Computed values

Q: What does HSE06 on r2SCAN+rVV10 geometries give for B1-phase ZnO with Y occupying 12.5% of the cation sites and 6.25% of the cation sites vacant for charge compensation (σ = 0, single SQS configuration, Zn₃₉Y₆O₄₈) (remark: the same calculation in r2SCAN+rVV10 missed its lab check)?
A: The energy relative to the wurtzite phase is 124.9 meV per formula unit.

Task: estimate the DFT-r2SCAN result for an O atom (bonded to 3 Ga; 1.92 Å from the defect) at an O vacancy holding two H (charge +2; as one H on metal and a hydroxyl; the missing O was bonded to 1 In, 1 Ga and 1 Zn; nearest metals Ga at 2.0 Å, In at 2.2 Å, Zn at 2.2 Å, Ga at 3.2 Å and Ga at 3.8 Å) in amorphous In-Ga-Zn oxide (In:Ga:Zn = 1:4:1) (remark: such values missed their lab check; a learned potential made the glass).
Answer: ¹⁷O C_Q 3.36 MHz and EFG asymmetry parameter η 0.64

Task: estimate the HSE06-D3(BJ)//r2SCAN+rVV10 with a ωB97M-V cluster correction result for the etch step (*N)SiF3 + H2O(g) → *NH + SiF3(OH)(g) (H2O breaking the last Si-N back bond; once the site has reacted with 2 HF) on β-Si₃N₄(0001) slab covered with 6.0 F/nm² and 6.0 NH/nm² (in-plane cell area of 1.50 nm²) (remark: not checked against measurements).
Answer: E_ads = E(surface + reactant) − E(surface) − E(reactant) -0.44 eV, overall reaction energy (isolated reactants to isolated products) -0.42 eV, reaction energy ΔEr (free reactants to adsorbed products, desorption excluded) -0.71 eV and desorption energy E_des of the volatile product 0.29 eV

Task: estimate the rev-vdW-DF2 result for dissociation of adsorbed SiH₃CH₃ into adsorbed CH₃ and SiH₃ on the Si-terminated (112) surface of tetragonal MoSi₂ carrying 8.1 Cl atoms per nm² (A = 1.24 nm²) (remark: not checked against measurements; the surface itself rearranges; the layer rearranges into a higher form than its reference, and a lower one may exist; the layer has a lower arrangement that the search missed; may include a further rebuilding of the surface).
Answer: surface reaction energy ΔE, each adsorbate in its own cell 0.91 eV

Q: What does DD-r2SCAN give for Ir on In's site in bixbyite In2O3 in Ia-3 (on the In site with 6 O neighbours at a mean 2.18 Å, net spin 1 μB at charge +1 and 0 μB at charge 0) (remark: the host also self-traps holes; such values missed their lab check)?
A: The photon energy of vertical emission on hole capture at charge 0, if radiative is 1.86 eV and the optical ionization energy (vertical) for hole detrapping from charge +1 is 3.36 eV.

Task: estimate the r2SCAN on HSE06 geometries result for silver replacing titanium (Ag_Ti) in tetragonal SrTiO₃ (charge -1, spin 1, about C1 symmetry, nucleus: O with 1 Ti at 1.84 Å, 1 Ag at 2.09 Å and 3 Sr at 2.57 to 2.77 Å, 2.09 Å from the atom with the most spin, mean of 3 alike) (remark: some of the distortion may be the host's own; in a test radical the isotropic part was over 25% off the all-electron value).
Answer: isotropic hyperfine parameter a for ¹⁷O -40.2 MHz and anisotropic ¹⁷O hyperfine coupling constant b (A∥ = a + 2b) -12.5 MHz

Q: What does ωB97X-D3(BJ) give for the reactant complex (RC) for the ligand-exchange reaction SnHCl₃ + BH₃ → SnH₂Cl₂ + BH₂Cl in the gas phase (spin-zero state)?
A: The distance between the Sn and Cl atoms whose bond is broken in the reaction is 2.28 angstrom, the MBO of the Sn–Cl bond that breaks in the reaction is 1.05, the distance between the B and H atoms whose bond is broken in the reaction is 1.28 angstrom, the MBO of the B–H bond that breaks in the reaction is 0.59, the d(Sn–H) for the bond formed by the reaction is 1.94 angstrom and the Mayer bond index of the Sn-H bond that the reaction creates is 0.35.

Task: estimate the RPBE at r2SCAN's lattice result for sulfur replacing oxygen neighboring a vacancy on the zinc sublattice (S_O–V_Zn) in ZnO (charge -2, Cs symmetry, local vibrational mode: the highest of 4 found about its light atoms, in a phonon gap) (remark: its lab check passed, but had no case like this).
Answer: harm. freq. 350 1/cm

Task: estimate the r2SCAN with a full core hole result for an O atom (neighbours Zn at 1.96 Å (which has 4 O), Zn at 2.03 Å (4 O), Zn at 2.05 Å (4 O), Zn at 2.24 Å (5 O)) in amorphous InZnO_x (In/Zn = 1/2) (pristine structure from quench run 2, 1 eV line broadening, absolute energy scale set by the measured peak of ZnO) (remark: such values missed their lab check; a learned potential made the glass).
Answer: E_onset (O K-edge, σ = 0.25 Mb) 531.55 eV, center of mass of the O K-edge XAS spectrum between 528 and 548 eV 538.22 eV, O K-edge NEXAFS peak position (1st of 3) 533.3 eV, position of the 2nd of 3 oxygen K-edge absorption peaks 538.3 eV and energy of the 3rd of 3 absorption maxima at the oxygen K edge 543.8 eV

Task: estimate the ωB97M-V/C-PCM//B3LYP-D4 result for the aqueous cleavage of the Si-O bond of Si(OH)3-OCH3 (a cluster model of deposited SiO2) by water (helped by H3PO4) (3 further explicit waters, etchant at 1 mol/L, associative path) (remark: this method missed its lab check; in ωB97M-V/SMD it lies below a neighboring minimum, so is no barrier from that side).
Answer: Gibbs free energy of TS2 (Si–O bond cleavage with H transfer) relative to the separated reactants at 25 °C 66.4 kJ/mol

Task: estimate the ωB97M-V//ωB97X-D3(BJ) result for the gas-phase dissociation SbMe2(OSiMe3)⁻ → SbMe(OSiMe3)⁻ + CH3 (remark: not checked against measurements; the ion is at best metastable).
Answer: ΔE of dissociation at 0 K 1.37 eV

Task: estimate the ωB97X-D3(BJ) result for the gas-phase ligand exchange In(CH3)3 + TiCl4 → In(CH3)2Cl + Ti(CH3)Cl3.
Answer: r(In–C) of the reacting bond in the first reactant 2.15 angstrom, Mayer bond order (MBO) of the reactive In–C bond in the first reactant 1.03, Hirshfeld charge of In in the first reactant 0.60 e, length of the reacting Ti–Cl bond in the second reactant 2.16 angstrom, MBO(Ti–Cl) for the reacting bond in the second reactant 1.20 and Hirshfeld charge of the titanium atom in the second reactant 0.42 e

Q: What does transition-state theory with Eckart tunneling on ωB97M-V//ωB97X-D3(BJ) give for the homogeneous gas-phase protolytic reaction between Ga(CH₃)₃ and PH₃ producing Ga(CH₃)₂(PH₂) and CH₄ (remark: this method missed its lab check on rates)?
A: The log10(k∞/k_coll) at 100 °C is -20.2, the log10(k∞/k_coll) at 200 °C is -16.8, the log10(k∞/k_coll) at 300 °C is -14.6 and the log10(k∞/k_coll) at 400 °C is -13.0.

Task: estimate the DFT-HSE06 result for phosphorus replacing silicon neighboring a vacancy on the oxygen sublattice (P_Si–V_O) in ZrSiO₄ in No. 141 (charge-state-specific ground-state geometry) (remark: not checked against measurements).
Answer: change in charged-state formation energy at EF = VBM, q = +1, hydrostatic ΔV/V = -1.5% -86 meV, change in charged-state formation energy at EF = VBM, q = +1, hydrostatic ΔV/V = +1.5% 73 meV, formation enthalpy change of the defect in charge state +1 with -2% equibiaxial strain in the (001) plane, Fermi energy at the valence-band edge -105 meV, formation enthalpy change of the defect in charge state +1 with +2% equibiaxial strain in the (001) plane, Fermi energy at the valence-band edge 12 meV, formation enthalpy change of the defect in charge state +1 with uniaxial loading along [100] to -1% strain, preferred orientation, Fermi energy at the valence-band edge -26 meV and formation enthalpy change of the defect in charge state +1 with uniaxial loading along [100] to +1% strain, preferred orientation, Fermi energy at the valence-band edge -7 meV

Task: estimate the DD-RSH-CAM result for interstitial Cr in Al7BN8 in Cm (an ordered alloy).
Answer: r_min(Cr–N), charge state q = +3 1.94 angstrom, r_min(Cr–N), charge state q = +1 1.97 angstrom, r_min(Cr–B), charge state q = 0 1.96 angstrom, r_min(Cr–B), charge state q = -1 1.90 angstrom, r_min(Cr–B), charge state q = -2 1.90 angstrom and r_min(Cr–B), charge state q = -3 1.88 angstrom

Q: What does DFT-HSE06 give for interstitial H near the interface of orthorhombic Hf0.5Zr0.5O2(100) on amorphous Al2O3 (2.1 Å into the amorphous Al2O3 from interface 2, bonded to 1 O at charge +1, bonded to 1 Al at charge -1, Fermi level at the VBM of orthorhombic Hf0.5Zr0.5O2, against H2 molecules) (remark: one site in one model; not checked against measurements)?
A: The E_f (q = +1) is -3.30 eV, the E_f (q = 0) is 2.44 eV and the E_f (q = -1) is 4.60 eV.

Q: What does RPBE give for a lone Mg ad-atom on Ir(100) (remark: the same calculation in r2SCAN+rVV10 missed its lab check on barriers)?
A: The hopping barrier along the easiest diffusion direction is 0.598 eV.

Task: estimate the DFT-r2SCAN result for fluorine replacing oxygen neighboring a hydrogen interstitial (F_O–Hᵢ) in romarchite (SnO) (net charge +2 e).
Answer: Bader charge of one O atom 3.3 Å from the defect center -1.30 e, Bader charge of one O atom 3.4 Å from the defect center -1.31 e, mean Bader charge on 2 Sn atoms at 3.5 Å from the defect centre 1.34 e, Bader charge of one O atom 3.6 Å from the defect center -1.31 e, Bader charge of one Sn atom 3.6 Å from the defect center 1.32 e and Bader charge of one Sn atom 3.8 Å from the defect center 1.32 e

Q: What does BEEF-vdW on rescaled rev-vdW-DF2 geometries give for substitutional Sc at a top-layer Ni site of the Ni-terminated δ-Ni₂Si(100) surface (shortest axis b, longest axis c) (remark: the same calculation in rev-vdW-DF2 missed its lab check on pure metals; the clean slab may be magnetic)?
A: The Sc_Ni defect formation energy (μ_Sc from solid Sc, μ_Ni from ferromagnetic bulk Ni) is -0.84 eV.

Task: estimate the DFT-HSE06 result for cadmium replacing silicon (Cd_Si) in 4H-SiC (4H polytype, charge +1, spin 3/2, on the hexagonal site of Si, about C3v symmetry, nucleus: Si with 4 C at 1.86 to 1.88 Å, 1.86 Å from the atom with the most spin, mean of 3 alike, the higher in isotropic coupling's size of 2 such) (remark: the isotropic part lacks core polarization).
Answer: weakest principal silicon-29 hyperfine coupling 6.92 MHz, intermediate-magnitude principal value of the ²⁹Si hyperfine tensor 7.88 MHz and ²⁹Si A-tensor eigenvalue of greatest magnitude 7.96 MHz

Q: What does RPBE//rev-vdW-DF2 give for acac adsorbed on Al-terminated RuAl(100) precovered with 7.4 Al per nm² (1.61 nm² cell, acac: acetylacetonate) (remark: the same calculation in rev-vdW-DF2 missed its lab check on clean surfaces; the clean surface's cell may differ in width)?
A: The change in adsorbate binding energy from the clean surface (positive = weakened, negative = strengthened) is -0.07 eV.

Task: estimate the HSE06 on r2SCAN geometries result for an O atom (bonded to 1 Ga and 3 Zn; 3.14 Å from the defect) at an O vacancy (charge 0; the missing O was bonded to 4 Zn; nearest metals Zn at 1.6 Å, Zn at 1.7 Å, Zn at 1.9 Å, Zn at 2.4 Å and Zn at 3.1 Å) in amorphous GaZnO_x (Ga/Zn = 1/5) (remark: such values missed their lab check; a learned potential made the glass).
Answer: ¹⁷O C_Q 2.73 MHz

Q: What does DFT-r2SCAN give for substitutional gallium neighboring a chromium interstitial (Ga_Si–Crᵢ) in Si (overall spin moment 4 μB when the defect charge is +1, 5 μB when it is 0) (remark: such energies were too low in their lab check)?
A: The vertical PL energy, conduction band electron captured by the defect at q = +1 is 0.61 eV, the vertical excitation energy from the defect level to the CBM, initial charge state 0 is 0.71 eV, the photon energy of vertical emission on hole capture at charge 0, if radiative is 0.06 eV and the optical ionization energy (vertical) for hole detrapping from charge +1 is 0.17 eV.

Q: What does B3LYP-D4/C-PCM give for acidic hydrolytic cleavage of the Ti-O bond joining Ti(OH)₃ and OSi(OH)₃ by H₃O⁺ in aqueous solution, as a cluster model of titanium silicate (1 M etchant, +3 explicit H2O, hydrolytic cleavage) (remark: this method missed its lab check; the metal has fewer neighbors than in many solids, so may react far more easily than its film; the metal may hold too few waters; ωB97M-V's barriers on metals are below measured ones; forms with a further bridge, which can be much lower, were left out)?
A: The Gibbs free energy increase at 25 °C between the two points that define the ωB97M-V barrier is 29.5 kJ/mol.

Task: estimate the r2SCAN+rVV10 result for monoclinic (P21/c) ZrO2 with Ho on 18.8% of the cation sites and compensating vacancies on 4.69% of the O sites (stress-free, one quasi-random Zr26Ho6O61 cell).
Answer: monoclinic angle 98.5 degrees and volume per cation site 35.97 Å³

Task: estimate the optB88-vdW//rev-vdW-DF2 result for the reaction RhCl(CO)2* → Rh(CO)2* + Cl* on Rh(211) precovered with 7.5 NH per nm² (1.07 nm² cell) (remark: the same calculation in rev-vdW-DF2 missed its lab check on clean surfaces' barriers; the layer rearranges into a higher form than its reference, and a lower one may exist).
Answer: apparent activation energy relative to the gas-phase reactant -3.10 eV

Q: What does r2SCAN+rVV10 give for a Se vacancy near the interface of h-BN on monolayer WSe2 (1.6 Å into the monolayer WSe2 from interface 1) (remark: one site in one model; includes a wider rearrangement of the stack; the same calculation in HSE06 missed its lab check)?
A: The energy separation from the monolayer WSe₂ VBM up to the (0/-1) transition level is 1.11 eV.

Task: estimate the PBEsol on HSE06 geometries result for fluorine replacing oxygen neighboring yttrium replacing aluminum (F_O–Y_Al) in alpha-Al₂O₃ in No. 167 (charge 0, spin 1/2, about C1 symmetry, nucleus: O with 4 Al at 1.87 to 2.07 Å, 2.97 Å from the atom with the most spin) (remark: this charge is never the stable one).
Answer: isotropic hyperfine parameter a for ¹⁷O -73.7 MHz, anisotropic ¹⁷O hyperfine coupling constant b (A∥ = a + 2b) -4.07 MHz, CQ(¹⁷O) 2.02 MHz and spin density integrated over the atom's Voronoi cell 0.044 electrons

Q: What does harmonic transition-state theory on r2SCAN+rVV10//rev-vdW-DF2 give for the reaction Al(iPr-amd)(C2H5)2* → Al(iPr-amd)(C2H5)* + C2H5* on Al/Cu-terminated η2-CuAl(001) (axes b < c < a) (iPr-amd: N,N'-diisopropylacetamidinate) (remark: the same calculation in rev-vdW-DF2 missed its lab check on barriers; the barrier may be too low, as DFT didn't follow the whole path)?
A: The log10 of the forward rate coefficient in s⁻¹ at 200 °C is 13.0, the log10 of the forward rate coefficient in s⁻¹ at 300 °C is 13.1, the log10 of the forward rate coefficient in s⁻¹ at 400 °C is 13.1, the log10(k_rev/s⁻¹) at 300 °C, per site at unit coverages is 1.4 and the log10 of the reactive sticking probability at 300 °C is 0.0.

Q: What does binary-encounter-Bethe (BEB) theory on G0W0 levels//ωB97X-D3(BJ) give for gaseous Al(nPr)Cl (name: chloro(propyl)aluminium) (remark: not checked against measurements)?
A: The electron-impact total ionization cross section (TICS) at 8 eV is 0.0162 Å², the electron-impact total ionization cross section (TICS) at 10 eV is 0.354 Å², the electron-impact total ionization cross section (TICS) at 12 eV is 0.867 Å², the electron-impact total ionization cross section (TICS) at 15 eV is 2.90 Å², the electron-impact total ionization cross section (TICS) at 20 eV is 6.73 Å² and the electron-impact total ionization cross section (TICS) at 30 eV is 11.8 Å².

Q: What does r2SCAN on r2SCAN+rVV10 geometries give for a surface Co atom (bonded to H and 9 Co, and to Si of the adsorbate; 0.1 Å above the adsorbate-free surface's top heavy atom) beside the adsorbed product of the step SiH2Cl* → SiH2* + Cl* (earlier: SiH2Cl2 dissociates at its bond to Cl) on bare (0001)-oriented cobalt surface (adsorbed at a surface density of 1.19 × 10¹⁴ per cm²) (remark: the product may have lower forms)?
A: The Bader charge on Co in the ground state is -0.04 e, the Bader charge of Co with the core hole (hole charge included) is -0.11 e, the ground-state μ_spin(Co) is 1.54 μB and the spin magnetic moment localised on the cobalt site with the core-level vacancy present is 0.37 μB.

Task: estimate the HSE06 on r2SCAN geometries result for an O atom (bonded to 2 In and 1 Zn; 3.12 Å from the defect) at an O vacancy (charge 0; the missing O was bonded to 2 In and 2 Zn; nearest metals Zn at 1.8 Å, In at 1.9 Å, Zn at 2.1 Å, In at 2.4 Å and Ga at 3.4 Å) in amorphous In-Ga-Zn oxide (In:Ga:Zn = 4:2:3) (remark: such values missed their lab check; a learned potential made the glass).
Answer: ¹⁷O C_Q -3.08 MHz